Relaxed structures from a DFT study of an adatom of Y on free-standing monolayer 1T-PtSe2

They can include metastable forms and reference structures, such as a clean host or a free molecule. Learned potentials proposed many of the starting structures, and made any amorphous part.

A slab (Pt25Se50Y, charge +1), relaxed in HSE06:
76
Lattice="18.4601 0 0 -9.23 15.9869 0 0 0 19" pbc="T T F"
Se 12.698 1.196 7.587
Se 7.306 4.273 7.615
Se 11.057 4.27 7.586
Se 9.191 7.463 7.579
Se 9.197 1.037 7.661
Se 5.509 1.06 7.718
Se 5.486 7.503 7.711
Se 12.971 7.451 7.655
Se -3.641 10.657 7.731
Se 11.108 10.695 7.726
Se -1.816 13.844 7.748
Se 3.589 4.227 7.806
Se 14.869 4.212 7.833
Se -1.8 7.442 7.777
Se 1.823 7.457 7.795
Se 0.038 10.661 7.779
Se 3.713 10.726 7.843
Se 7.359 10.764 7.806
Se -5.523 13.849 7.817
Se 1.913 13.852 7.829
Se 1.757 1.019 7.979
Se -0.057 4.188 7.965
Se 9.277 13.905 8.055
Se 5.654 13.974 8.166
Se 16.659 0.955 8.255
Pt 9.184 3.218 8.892
Pt 7.364 6.403 8.933
Pt 11.054 6.406 8.889
Pt 7.382 0.004 9.014
Pt 11.032 0.034 9.043
Pt 5.525 3.203 9.009
Pt 12.815 3.276 8.964
Pt -3.685 6.399 9.044
Pt -5.505 9.572 8.993
Pt 9.253 9.561 8.966
Pt 0.006 6.396 9.142
Pt 3.689 6.4 9.06
Pt -1.818 9.589 9.061
Pt 1.864 9.602 9.099
Pt 5.547 9.604 9.089
Pt -3.646 12.772 9.063
Pt 0.027 12.794 9.078
Pt -5.491 15.968 9.129
Pt 1.861 3.193 9.215
Pt -7.305 12.739 9.171
Pt 3.716 12.814 9.221
Pt 7.481 12.72 9.338
Pt 14.646 0.087 9.36
Pt 16.593 3.205 9.358
Pt -9.099 15.899 9.517
Se 10.986 2.209 10.243
Se 9.217 5.345 10.192
Se 11.083 8.485 10.239
Se 7.394 2.167 10.257
Se 5.571 5.34 10.309
Se 12.85 5.408 10.291
Se -3.693 8.522 10.324
Se 7.43 8.487 10.289
Se 3.769 2.129 10.425
Se 1.885 5.362 10.448
Se 0.015 8.54 10.394
Se 3.72 8.509 10.375
Se 9.365 11.521 10.446
Se -5.447 11.64 10.375
Se -1.817 11.713 10.365
Se 1.834 11.715 10.421
Se -3.632 14.903 10.375
Se -0.029 14.939 10.362
Se 14.477 2.348 10.54
Se -1.88 5.423 10.478
Se 5.552 11.661 10.515
Se 3.546 14.98 10.496
Se -7.145 14.82 10.58
Se 0.079 2.207 10.787
Se 8.161 14.303 11.14
Y 16.353 0.703 11.421

A slab (Pt25Se50Y, charge +1), relaxed in HSE06:
76
Lattice="18.4601 0 0 -9.23 15.9869 0 0 0 19" pbc="T T F"
Se 16.305 1.245 7.43
Se 11.031 4.289 7.53
Se 9.209 1.073 7.561
Se 12.902 1.057 7.568
Se 7.324 4.257 7.603
Se 14.766 4.286 7.568
Se 1.848 7.449 7.621
Se -1.836 7.461 7.608
Se 5.523 7.47 7.611
Se 9.206 7.516 7.603
Se 12.906 7.476 7.561
Se 0.01 10.652 7.628
Se 3.703 10.662 7.621
Se 1.852 13.847 7.608
Se 5.451 1.024 7.726
Se 0.01 4.235 7.656
Se 3.648 4.215 7.69
Se -3.68 10.68 7.67
Se 7.404 10.72 7.69
Se 11.069 10.755 7.726
Se -1.858 13.834 7.67
Se 5.568 13.862 7.656
Se 1.865 0.954 7.884
Se -5.525 13.848 7.854
Se 9.337 13.895 7.884
Pt 12.875 3.225 8.826
Pt 11.059 0.01 8.88
Pt 14.682 0.054 8.909
Pt 9.209 3.209 8.865
Pt 16.524 3.245 8.909
Pt 0 6.391 8.927
Pt 3.691 6.391 8.931
Pt 7.372 6.402 8.899
Pt 11.055 6.408 8.865
Pt 14.751 6.405 8.88
Pt -5.524 9.578 8.936
Pt -1.828 9.58 8.934
Pt 1.857 9.586 8.922
Pt 5.541 9.596 8.931
Pt 0.02 12.781 8.934
Pt 3.696 12.792 8.927
Pt -1.826 15.983 8.936
Pt 18.341 0.069 8.999
Pt 1.853 3.186 9.033
Pt 5.529 3.192 8.974
Pt 9.23 9.604 8.974
Pt -3.644 12.762 9.048
Pt 7.397 12.79 9.033
Pt -7.315 12.75 9.196
Pt -5.469 15.947 9.196
Se 7.414 2.14 10.224
Se 11.057 2.159 10.151
Se 14.677 2.184 10.181
Se 5.552 5.342 10.233
Se 9.225 5.332 10.18
Se 12.889 5.333 10.151
Se -1.877 5.375 10.235
Se -3.687 8.503 10.216
Se 0.015 8.516 10.226
Se 3.703 8.52 10.218
Se 7.38 8.508 10.233
Se 11.084 8.496 10.224
Se 1.863 11.716 10.226
Se 0.023 14.929 10.216
Se 3.637 14.925 10.235
Se -0.084 2.235 10.322
Se 1.845 5.358 10.256
Se -1.774 11.682 10.278
Se 5.512 11.711 10.256
Se 7.253 14.943 10.322
Se 3.715 2.171 10.378
Se -5.443 11.599 10.364
Se 9.208 11.685 10.378
Se -3.536 14.902 10.364
Se -6.682 14.516 10.913
Y -8.91 15.803 11.57

A slab (Pt25Se50Y, charge +1, net moment 2 μB), relaxed in HSE06:
76
Lattice="18.4601 0 0 -9.23 15.9869 0 0 0 19" pbc="T T F"
Se 5.588 7.458 7.598
Se 7.384 4.225 7.688
Se 9.281 7.412 7.671
Se 1.835 7.48 7.686
Se -0.017 10.68 7.73
Se 3.701 10.687 7.671
Se 7.402 10.69 7.683
Se 11.096 10.653 7.706
Se 5.486 1.043 7.797
Se 9.255 1.034 7.799
Se 3.649 4.197 7.752
Se 11.19 4.194 7.847
Se 12.941 7.426 7.774
Se -1.863 7.455 7.817
Se -3.701 10.669 7.754
Se 9.217 13.766 7.786
Se -5.567 13.888 7.813
Se -1.864 13.861 7.769
Se 1.845 13.881 7.807
Se 0.096 4.335 7.876
Se 5.556 13.964 7.917
Se 12.999 1.019 8.072
Se 1.698 1.071 8.091
Se 14.83 4.172 8.109
Se 16.604 1.18 8.426
Pt 3.727 6.422 8.939
Pt 5.552 9.575 8.942
Pt 5.538 3.195 9.048
Pt 7.4 6.379 8.956
Pt 1.857 9.614 8.991
Pt 9.241 9.555 8.967
Pt 12.919 9.589 9.044
Pt 9.221 3.184 9.055
Pt 11.088 6.374 9.067
Pt 0.038 6.477 9.114
Pt -1.851 9.619 9.063
Pt 7.384 12.707 9.092
Pt 11.074 12.747 9.08
Pt -3.705 12.794 9.074
Pt -0.018 12.79 9.067
Pt 3.676 12.767 9.082
Pt -1.865 15.983 9.079
Pt 3.676 0 9.176
Pt -3.698 6.437 9.179
Pt 1.811 15.961 9.191
Pt 12.893 3.169 9.339
Pt 1.885 3.289 9.251
Pt 9.242 15.872 9.41
Pt -1.762 3.437 9.523
Pt 5.463 15.911 9.505
Se 3.728 8.531 10.241
Se 9.198 5.329 10.329
Se 5.553 5.367 10.273
Se 7.385 8.498 10.253
Se 11.051 8.517 10.314
Se 5.515 11.631 10.346
Se 9.236 11.617 10.346
Se 1.834 11.694 10.342
Se 7.373 2.149 10.353
Se 1.967 5.498 10.383
Se -3.704 8.599 10.393
Se 0.034 8.616 10.361
Se -5.54 11.7 10.369
Se -1.857 11.734 10.365
Se -3.68 14.911 10.399
Se -0.062 14.895 10.409
Se 10.942 2.125 10.491
Se 3.755 2.158 10.467
Se 12.889 5.386 10.494
Se -7.317 14.804 10.509
Se -1.815 5.611 10.57
Se 3.552 14.766 10.551
Se 7.402 14.622 10.712
Se 14.133 1.834 11.1
Se 0.193 2.989 11.066
Y 16.719 1.224 11.402

A slab (Pt25Se50Y, charge +1), relaxed in HSE06:
76
Lattice="18.4601 0 0 -9.23 15.9869 0 0 0 19" pbc="T T F"
Se 5.588 7.464 7.598
Se 7.385 4.231 7.687
Se 9.282 7.419 7.67
Se 1.835 7.485 7.687
Se -0.015 10.686 7.729
Se 3.702 10.694 7.671
Se 7.403 10.697 7.684
Se 11.098 10.659 7.705
Se 5.487 1.05 7.796
Se 9.258 1.04 7.799
Se 3.647 4.202 7.752
Se 11.192 4.2 7.848
Se 12.943 7.432 7.773
Se -1.862 7.46 7.818
Se -3.698 10.674 7.752
Se 9.218 13.771 7.786
Se -5.565 13.894 7.811
Se -1.862 13.867 7.767
Se 1.847 13.888 7.808
Se 0.098 4.34 7.877
Se 5.558 13.97 7.919
Se 13.001 1.026 8.074
Se 1.698 1.077 8.091
Se 14.831 4.178 8.111
Se 16.605 1.186 8.427
Pt 3.727 6.428 8.939
Pt 5.553 9.581 8.942
Pt 5.538 3.201 9.047
Pt 7.4 6.385 8.955
Pt -5.539 9.595 9.043
Pt 1.858 9.62 8.991
Pt 9.242 9.561 8.966
Pt 7.366 0.002 9.077
Pt 9.222 3.191 9.055
Pt 11.089 6.38 9.067
Pt 0.038 6.482 9.115
Pt -1.849 9.625 9.062
Pt 7.387 12.713 9.093
Pt -3.703 12.8 9.071
Pt -0.016 12.796 9.066
Pt 3.678 12.773 9.084
Pt 11.076 12.753 9.079
Pt 3.678 0.007 9.175
Pt -3.697 6.443 9.18
Pt 1.812 15.967 9.192
Pt 12.894 3.175 9.341
Pt 1.885 3.295 9.253
Pt 9.245 15.878 9.411
Pt -1.761 3.443 9.525
Pt 5.464 15.917 9.507
Se 3.729 8.537 10.242
Se 9.199 5.335 10.329
Se 5.554 5.373 10.272
Se 7.387 8.505 10.252
Se 11.053 8.524 10.313
Se 5.517 11.636 10.347
Se 9.239 11.622 10.346
Se 1.835 11.7 10.342
Se 7.373 2.155 10.352
Se 1.968 5.504 10.383
Se -3.703 8.606 10.393
Se 0.035 8.623 10.361
Se -5.537 11.706 10.367
Se -1.855 11.74 10.363
Se -3.678 14.916 10.397
Se -0.061 14.901 10.408
Se 10.942 2.131 10.492
Se 3.756 2.163 10.467
Se 12.889 5.394 10.495
Se -7.315 14.811 10.509
Se -1.815 5.617 10.571
Se 3.553 14.771 10.553
Se 7.406 14.627 10.713
Se 14.128 1.837 11.104
Se 0.191 2.992 11.068
Y 16.715 1.23 11.402

A slab (Pt25Se50Y, net moment 3 μB), relaxed in HSE06:
76
Lattice="18.4601 0 0 -9.23 15.9869 0 0 0 19" pbc="T T F"
Se 9.218 1.054 7.735
Se 7.344 4.267 7.675
Se 9.248 7.424 7.674
Se 1.842 7.478 7.736
Se 5.562 7.494 7.675
Se -3.687 10.653 7.745
Se 0.003 10.665 7.746
Se 11.094 10.653 7.734
Se -1.852 13.855 7.745
Se 5.499 1.071 7.756
Se 3.631 4.22 7.783
Se 11.145 4.232 7.783
Se -1.848 7.439 7.811
Se 12.939 7.424 7.756
Se 3.716 10.69 7.756
Se 7.377 10.732 7.782
Se -5.554 13.869 7.81
Se 1.867 13.864 7.811
Se 12.835 1.118 7.885
Se 0.089 4.313 7.886
Se 9.229 13.753 7.883
Se 1.723 1.07 8.061
Se 14.827 4.155 8.061
Se 5.603 13.961 8.061
Se 16.614 1.067 8.478
Pt 7.364 0.001 9.042
Pt 5.529 3.205 9.045
Pt 9.196 3.202 9.003
Pt 3.714 6.423 9.004
Pt 7.385 6.395 8.985
Pt 11.075 6.383 9.045
Pt -5.527 9.575 9.042
Pt 1.857 9.61 9.043
Pt 5.549 9.597 9.045
Pt 9.245 9.56 9.002
Pt -3.696 6.413 9.15
Pt 0.031 6.453 9.129
Pt -1.842 9.603 9.062
Pt -7.349 12.734 9.127
Pt -3.684 12.782 9.061
Pt -0.01 12.788 9.062
Pt 3.679 12.777 9.15
Pt -5.52 15.982 9.149
Pt 1.781 15.985 9.128
Pt 12.852 3.19 9.256
Pt 1.875 3.263 9.257
Pt 7.427 12.732 9.255
Pt -1.783 3.37 9.488
Pt -9.113 15.846 9.486
Pt 5.358 15.956 9.488
Se 7.373 2.147 10.32
Se 9.2 5.325 10.311
Se 5.551 5.358 10.311
Se 3.712 8.529 10.321
Se 7.404 8.502 10.311
Se 11.069 8.509 10.32
Se 10.918 2.144 10.419
Se 1.936 5.462 10.42
Se -3.694 8.57 10.38
Se 0.019 8.594 10.383
Se 9.3 11.581 10.418
Se -5.489 11.675 10.381
Se -1.846 11.724 10.357
Se 1.81 11.701 10.38
Se -3.653 14.902 10.379
Se -0.067 14.904 10.382
Se 3.761 2.138 10.456
Se 12.883 5.385 10.456
Se -1.829 5.551 10.54
Se 5.511 11.662 10.456
Se -7.201 14.796 10.538
Se 3.493 14.826 10.539
Se 14.078 1.894 11.029
Se 0.14 2.85 11.029
Se 7.935 14.442 11.027
Y 16.616 1.066 11.326

A slab (Pt25Se50Y, charge -1), relaxed in r2SCAN+rVV10:
76
Lattice="18.4222 0 0 -9.2111 15.9541 0 0 0 19" pbc="T T F"
Se 2.124 1.202 7.258
Se 12.615 1.204 7.262
Se 5.562 1.038 7.444
Se 9.178 1.038 7.445
Se -0.003 4.235 7.429
Se 14.74 4.235 7.432
Se 3.699 4.269 7.41
Se 7.37 4.263 7.393
Se 11.041 4.269 7.414
Se -1.842 7.444 7.428
Se 5.538 7.449 7.419
Se 9.202 7.446 7.419
Se 1.846 7.454 7.439
Se 12.893 7.453 7.441
Se 16.579 0.975 7.545
Se -3.689 10.637 7.47
Se 0.006 10.637 7.47
Se -5.571 13.808 7.535
Se -1.842 13.827 7.487
Se 1.887 13.809 7.536
Se 3.694 10.663 7.553
Se 7.369 10.748 7.628
Se 11.046 10.663 7.554
Se 5.65 13.77 7.835
Se 9.088 13.77 7.833
Pt 1.9 3.22 8.724
Pt 5.542 3.193 8.728
Pt 9.197 3.193 8.729
Pt 12.839 3.22 8.729
Pt 0.001 6.373 8.749
Pt 3.692 6.382 8.749
Pt 7.37 6.377 8.747
Pt 0.095 0.018 8.815
Pt 3.712 0.009 8.79
Pt 11.027 0.009 8.793
Pt 14.644 0.017 8.82
Pt 16.58 3.181 8.779
Pt 11.048 6.382 8.752
Pt 14.738 6.373 8.751
Pt -5.517 9.561 8.808
Pt -1.842 9.563 8.778
Pt 1.833 9.561 8.807
Pt 5.513 9.551 8.844
Pt 9.226 9.551 8.842
Pt -3.684 12.755 8.812
Pt 0 12.755 8.812
Pt -1.842 15.948 8.806
Pt 3.68 12.741 8.95
Pt 11.059 12.741 8.949
Pt 7.37 12.634 9.281
Se 7.369 2.145 10.074
Se 0.062 2.193 10.112
Se 3.715 2.152 10.065
Se 11.023 2.152 10.069
Se 14.679 2.192 10.116
Se -1.841 5.322 10.074
Se 1.847 5.335 10.086
Se 5.53 5.313 10.065
Se 9.208 5.313 10.066
Se 12.893 5.336 10.09
Se -3.67 8.48 10.097
Se -0.013 8.48 10.097
Se 3.666 8.468 10.122
Se 7.37 8.459 10.127
Se 11.072 8.469 10.123
Se -1.842 11.68 10.117
Se -5.467 11.662 10.175
Se 1.784 11.661 10.175
Se -7.327 14.946 10.17
Se -3.686 14.871 10.158
Se 0.001 14.87 10.158
Se 3.642 14.945 10.172
Se 5.405 11.538 10.34
Se 9.334 11.538 10.34
Y 7.373 15.941 10.639
Se 7.378 13.588 11.742

A slab (Pt25Se50Y, charge -2, net moment 1 μB), relaxed in r2SCAN+rVV10:
76
Lattice="18.4222 0 0 -9.2111 15.9541 0 0 0 19" pbc="T T F"
Se 12.594 1.224 7.567
Se 10.915 4.335 7.608
Se 14.448 4.437 7.564
Se 9.139 1.056 7.736
Se 7.252 4.327 7.732
Se 9.091 7.512 7.73
Se 12.867 7.514 7.734
Se 5.484 1.058 7.891
Se -1.794 7.402 7.899
Se 5.428 7.502 7.921
Se -3.659 10.633 7.864
Se 0.038 10.616 7.904
Se 11.038 10.678 7.89
Se -1.825 13.808 7.865
Se 1.905 13.809 7.902
Se 3.597 4.252 7.984
Se 1.809 7.408 8.009
Se 3.701 10.685 8.01
Se 7.33 10.724 7.988
Se -5.513 13.82 8.013
Se 1.817 1.009 8.257
Se -0.012 4.087 8.285
Se 5.666 13.922 8.286
Se 9.246 13.877 8.258
Se 16.752 0.966 8.46
Pt 12.693 3.309 8.947
Pt 9.134 3.232 8.996
Pt 10.98 6.43 8.994
Pt 11.005 0.045 9.1
Pt 7.313 6.415 9.127
Pt 14.676 6.402 9.097
Pt 7.377 0 9.159
Pt 5.525 3.2 9.19
Pt -5.521 9.568 9.158
Pt -1.826 9.55 9.201
Pt 9.204 9.571 9.189
Pt -3.628 12.732 9.238
Pt 0.028 12.762 9.203
Pt 3.646 6.372 9.314
Pt 1.842 9.574 9.286
Pt 5.517 9.613 9.314
Pt 14.651 0.089 9.441
Pt 16.46 3.222 9.441
Pt -0.026 6.351 9.352
Pt -7.286 12.7 9.386
Pt 3.698 12.803 9.354
Pt -5.429 15.916 9.386
Pt 1.908 3.15 9.557
Pt 7.438 12.726 9.558
Pt -8.963 15.813 9.797
Se 10.94 2.197 10.344
Se 9.188 5.333 10.341
Se 12.78 5.385 10.341
Se 7.402 2.147 10.435
Se 11.054 8.472 10.433
Se 14.346 2.354 10.488
Se 5.556 5.314 10.534
Se -3.696 8.491 10.487
Se 7.388 8.488 10.533
Se -1.794 11.673 10.53
Se 0.01 14.911 10.49
Se -2.008 5.381 10.564
Se -0.023 8.526 10.588
Se 3.679 8.513 10.625
Se -5.408 11.612 10.603
Se 1.817 11.713 10.589
Se -3.548 14.834 10.604
Se 3.549 15.004 10.566
Se 3.884 2.112 10.692
Se 1.839 5.362 10.739
Se 9.326 11.536 10.694
Se 5.488 11.684 10.743
Se -7.053 14.71 10.858
Y 16.545 1.084 11.347
Se 0.746 1.76 11.436
Se 8.059 14.423 11.427

A slab (Pt25Se50Y, net moment 1 μB), relaxed in r2SCAN+rVV10:
76
Lattice="18.4222 0 0 -9.2111 15.9541 0 0 0 19" pbc="T T F"
Pt -0.006 0.268 7.736
Se 2.206 1.154 7.998
Se 16.213 1.163 7.98
Se 9.218 13.74 8.149
Se 5.545 1.041 8.226
Se 12.875 1.042 8.217
Se 9.212 1.068 8.186
Se 0.004 4.2 8.208
Se 3.681 4.233 8.188
Se 14.744 4.236 8.18
Se 7.373 4.263 8.17
Se 11.049 4.265 8.166
Se -1.835 7.436 8.178
Se 1.841 7.435 8.18
Se 5.538 7.458 8.159
Se 9.212 7.489 8.176
Se 12.887 7.459 8.155
Se 0.003 10.632 8.21
Se 3.68 10.65 8.213
Se -3.674 10.651 8.215
Se 7.38 10.712 8.224
Se 11.047 10.714 8.226
Se -1.835 13.816 8.243
Se 1.84 13.816 8.239
Se -5.504 13.833 8.285
Se 5.512 13.834 8.276
Pt 1.864 3.176 9.542
Pt 5.543 3.195 9.512
Pt 9.212 3.203 9.502
Pt 12.881 3.196 9.504
Pt 16.559 3.178 9.533
Pt 0.002 6.36 9.505
Pt 3.693 6.378 9.492
Pt 7.376 6.398 9.492
Pt 11.05 6.398 9.489
Pt 14.733 6.379 9.487
Pt -5.525 9.581 9.513
Pt -1.836 9.556 9.523
Pt 1.843 9.556 9.523
Pt 5.531 9.582 9.514
Pt 9.214 9.607 9.529
Pt -1.816 15.95 9.55
Pt 1.82 15.951 9.546
Pt 0.004 12.746 9.559
Pt -7.343 12.792 9.618
Pt -3.662 12.752 9.584
Pt 3.67 12.754 9.578
Pt 7.352 12.795 9.611
Pt -5.448 15.943 9.612
Pt 5.452 15.948 9.596
Y 9.239 15.855 10.315
Se 7.387 2.144 10.843
Se 11.041 2.145 10.839
Se -1.86 5.328 10.826
Se 1.862 5.327 10.829
Se 5.541 5.329 10.815
Se 9.214 5.335 10.82
Se 12.886 5.329 10.81
Se -3.689 8.492 10.827
Se 0.003 8.478 10.837
Se 3.695 8.493 10.829
Se 7.375 8.515 10.828
Se 11.053 8.514 10.827
Se 3.725 2.15 10.882
Se 14.7 2.151 10.87
Se -5.504 11.658 10.89
Se -1.824 11.662 10.882
Se 1.834 11.664 10.879
Se 5.512 11.665 10.885
Se 9.213 11.711 10.908
Se -3.604 14.878 10.923
Se 0.004 14.876 10.888
Se 3.614 14.881 10.915
Se -0.004 2.522 11.129
Se 6.943 14.703 11.236
Se -6.917 14.682 11.264

A slab (Pt25Se50Y, net moment 1 μB), relaxed in HSE06:
76
Lattice="18.4601 0 0 -9.23 15.9869 0 0 0 19" pbc="T T F"
Pt -0.001 0.275 7.755
Se 2.221 1.162 8.028
Se 16.239 1.164 8.027
Se 9.231 1.069 8.222
Se 0.001 4.215 8.242
Se 3.692 4.244 8.215
Se 14.77 4.245 8.214
Se 7.39 4.272 8.2
Se 11.072 4.272 8.199
Se -1.84 7.453 8.214
Se 1.843 7.453 8.214
Se 5.547 7.475 8.191
Se 9.231 7.501 8.205
Se 12.914 7.474 8.189
Se -3.681 10.673 8.249
Se 0.001 10.655 8.248
Se 3.684 10.673 8.249
Se 9.231 13.772 8.184
Se 5.558 1.044 8.255
Se 12.903 1.044 8.255
Se 7.393 10.732 8.252
Se 11.069 10.732 8.252
Se -1.839 13.844 8.278
Se 1.842 13.844 8.279
Se -5.514 13.861 8.315
Se 5.516 13.861 8.316
Pt 1.872 3.192 9.548
Pt 5.555 3.202 9.519
Pt 9.231 3.21 9.512
Pt 12.907 3.202 9.519
Pt 16.589 3.192 9.547
Pt 0.001 6.375 9.519
Pt 3.701 6.393 9.501
Pt 7.39 6.41 9.499
Pt 11.072 6.411 9.498
Pt 14.761 6.393 9.5
Pt -5.539 9.601 9.522
Pt -1.842 9.576 9.537
Pt 1.845 9.576 9.537
Pt 5.541 9.601 9.523
Pt 9.231 9.624 9.534
Pt -7.357 12.814 9.624
Pt -3.671 12.778 9.595
Pt 0.001 12.772 9.575
Pt 3.674 12.778 9.595
Pt 7.36 12.815 9.624
Pt -5.456 15.976 9.619
Pt -1.821 15.983 9.562
Pt 1.823 15.983 9.562
Pt 5.458 15.977 9.618
Y 9.236 15.884 10.336
Se 7.4 2.149 10.831
Se 11.062 2.15 10.831
Se -1.864 5.336 10.817
Se 1.865 5.336 10.817
Se 5.552 5.34 10.801
Se 9.231 5.346 10.806
Se 12.91 5.341 10.8
Se -3.701 8.511 10.817
Se 0.001 8.497 10.829
Se 3.703 8.511 10.818
Se 7.389 8.532 10.813
Se 11.073 8.532 10.813
Se 3.733 2.157 10.866
Se 14.729 2.157 10.865
Se -5.523 11.688 10.875
Se -1.831 11.687 10.875
Se 1.834 11.687 10.875
Se 5.526 11.689 10.875
Se 9.231 11.731 10.891
Se -3.618 14.91 10.911
Se 0.001 14.908 10.881
Se 3.621 14.911 10.911
Se 0 2.532 11.117
Se -6.935 14.713 11.245
Se 6.941 14.717 11.241

A slab (Pt25Se50Y, charge +2, net moment 1 μB), relaxed in HSE06:
76
Lattice="18.4601 0 0 -9.23 15.9869 0 0 0 19" pbc="T T F"
Se 7.354 4.26 7.44
Se 9.229 7.467 7.436
Se 5.515 1.043 7.531
Se 9.228 1.039 7.496
Se 12.848 1.109 7.539
Se 11.106 4.251 7.478
Se 12.97 7.448 7.518
Se 5.513 7.485 7.488
Se 3.613 4.221 7.575
Se -1.825 7.435 7.604
Se 1.812 7.445 7.57
Se -3.662 10.654 7.569
Se 0.011 10.653 7.58
Se 3.695 10.698 7.589
Se 11.102 10.699 7.56
Se 7.377 10.758 7.591
Se -5.535 13.849 7.63
Se -1.833 13.837 7.563
Se 1.884 13.848 7.607
Se -0.067 4.192 7.741
Se 14.865 4.201 7.678
Se 1.764 1.011 7.753
Se 5.605 13.932 7.815
Se 9.26 13.93 7.812
Se 16.655 0.981 7.953
Pt 5.54 3.2 8.803
Pt 9.208 3.207 8.75
Pt 3.698 6.395 8.827
Pt 7.379 6.399 8.751
Pt 11.068 6.399 8.764
Pt -5.518 9.578 8.842
Pt 5.544 9.594 8.848
Pt 9.243 9.577 8.801
Pt -1.84 15.984 8.831
Pt 11.055 0.012 8.866
Pt 12.858 3.231 8.856
Pt -3.685 6.39 8.895
Pt 0.005 6.389 8.936
Pt -1.83 9.584 8.884
Pt 1.855 9.588 8.874
Pt -3.663 12.774 8.888
Pt 0.014 12.784 8.88
Pt -5.502 15.972 8.934
Pt 1.879 3.201 8.974
Pt -7.337 12.762 8.973
Pt 3.7 12.788 8.958
Pt 14.706 0.018 9.118
Pt 7.427 12.748 9.056
Pt 16.61 3.186 9.151
Pt -9.147 15.937 9.259
Se 9.212 5.339 10.05
Se 7.393 2.163 10.079
Se 11.001 2.174 10.121
Se 5.57 5.339 10.097
Se 3.723 8.503 10.137
Se 7.406 8.492 10.096
Se 11.066 8.493 10.09
Se 3.768 2.146 10.208
Se 1.9 5.359 10.218
Se 12.866 5.366 10.151
Se -3.698 8.519 10.166
Se 0.021 8.529 10.193
Se 9.296 11.591 10.242
Se -5.484 11.666 10.199
Se -1.823 11.713 10.183
Se 1.839 11.7 10.198
Se -3.638 14.917 10.183
Se -0.011 14.933 10.163
Se -1.859 5.4 10.302
Se 5.534 11.66 10.253
Se 3.599 14.921 10.282
Se 14.569 2.211 10.38
Se -7.207 14.854 10.369
Se 0.102 2.208 10.533
Se 7.882 14.485 10.815
Y 16.503 0.898 11.564

A slab (Pt25Se50Y, charge +2, net moment 1 μB), relaxed in HSE06:
76
Lattice="18.4601 0 0 -9.23 15.9869 0 0 0 19" pbc="T T F"
Se 7.399 4.267 7.434
Se 5.559 7.494 7.438
Se 5.512 1.036 7.516
Se 3.675 4.249 7.476
Se 0.085 4.313 7.538
Se 1.832 7.481 7.495
Se 9.272 7.476 7.485
Se 3.693 10.695 7.529
Se 9.261 1.029 7.557
Se 11.174 4.225 7.587
Se -1.862 7.437 7.605
Se 12.964 7.444 7.586
Se -3.693 10.656 7.578
Se -0.013 10.661 7.562
Se 11.088 10.7 7.568
Se 7.396 10.752 7.572
Se -1.855 13.837 7.566
Se -5.562 13.855 7.602
Se 1.848 13.862 7.628
Se 1.753 1.019 7.675
Se 5.541 13.959 7.75
Se 9.211 13.954 7.737
Se 12.98 1.009 7.808
Se 14.808 4.174 7.808
Se 16.529 1.076 7.944
Pt 3.72 6.414 8.749
Pt 7.399 6.403 8.748
Pt 5.555 3.208 8.762
Pt 9.219 3.199 8.799
Pt 11.083 6.394 8.845
Pt 1.85 9.595 8.83
Pt 5.548 9.594 8.801
Pt 9.236 9.592 8.825
Pt -1.859 15.983 8.839
Pt 3.693 0.002 8.892
Pt 1.916 3.242 8.854
Pt 0.03 6.413 8.865
Pt -5.538 9.592 8.872
Pt -1.849 9.589 8.878
Pt -7.383 12.793 8.933
Pt -3.698 12.785 8.882
Pt -0.018 12.778 8.886
Pt 3.67 12.772 8.931
Pt -3.689 6.395 8.955
Pt 7.379 12.765 8.97
Pt 1.808 15.966 8.97
Pt 0.001 0.015 9.146
Pt -1.792 3.247 9.109
Pt 12.874 3.187 9.051
Pt 5.462 15.946 9.254
Se 5.565 5.345 10.048
Se 3.761 2.167 10.149
Se 7.37 2.163 10.087
Se 9.198 5.333 10.093
Se 1.93 5.377 10.12
Se 3.724 8.509 10.078
Se 7.386 8.499 10.094
Se 11.049 8.517 10.134
Se 10.938 2.147 10.239
Se 12.878 5.37 10.249
Se -3.701 8.549 10.196
Se 0.025 8.536 10.162
Se -5.537 11.71 10.191
Se -1.858 11.715 10.181
Se 1.825 11.685 10.181
Se 5.521 11.657 10.205
Se 9.237 11.667 10.215
Se -3.686 14.936 10.164
Se -0.067 14.91 10.196
Se -1.792 5.411 10.277
Se -7.308 14.903 10.299
Se 0.174 2.269 10.375
Se 3.556 14.809 10.366
Se 7.408 14.803 10.53
Se 14.156 1.926 10.81
Y 16.534 1.252 11.566
